Computed values

Formula & Symmetry & Functional & Remark & Magnetization M [μB per atom] \\
\hline
Ta3W2Sb2 & I4/mmm & DFT-r2SCAN & - & 0.0 \\
Tl3SbS3 & R3m & r²SCAN+rVV10 & - & 0.0 \\
Cs2Ga7Te & P63mc & r²SCAN+rVV10 & - & 0.0 \\
CsTbTeCl2 & Pnma & HSEsol & 4f moments left out & 0.0 \\
Ti4Co2Au2Zn & I4/mmm & DFT-r2SCAN & - & 0.0 \\
Ti2VC3 & P63/mmc & DFT-PBEsol & - & 0.0 \\
Gd4LuSc3O12 & P-1 & DFT-r2SCAN & the magnetic order is undecided & 0.0 \\
Ba2CaO2I2 & I4/mmm & HSEsol & - & 0.0 \\
Cu2SiO3 & P212121 & DFT-HSE06 & - & 0.0 \\
Rb2SnTe4 & P-1 & r²SCAN+rVV10 & - & 0.0 \\
Fe3O3(AsO4) & R3m & DFT-r2SCAN & - & 0.0 \\
HfVO3 & R-3 & DFT-r2SCAN & - & 0.0 \\
Ni2CuAl & P4/mmm & DFT-r2SCAN & - & 0.0 \\
ZrNiB2 & Cmcm & DFT-r2SCAN & - & 0.0 \\
NaRhSi & P4/nmm & r²SCAN+rVV10 & - & 0.0 \\
ThCl2 (thorium dichloride) & P63/mmc & HSE06+D3 & - & 0.0 \\